Formula  Symmetry  Case  Method  Result
monoclinic As1 H1 Sr1  No. 11  (110) facet, t_film = 12.6 Å  PBEsol  electron affinity 2.99 eV
monoclinic TiTaO₄ (titanium tantalum oxide)  No. 13  (001) facet, t_film = 5.0 Å  HSE06  ionization potential 4.40 eV
tetragonal intermetallic SrMgPd₂Ga  No. 119  Zn dopant on a Ga site (ZnGa), 1-in-5 replacement  PET-OMat-S (machine-learned potential)  ΔE_sub 0.32 eV
Ti2S3  P-31c  neutral Ti interstitial, 40-atom cell, Ti-rich  PET-MAD-S 1.6 (machine-learned potential)  defect formation enthalpy ΔHf -1.52 eV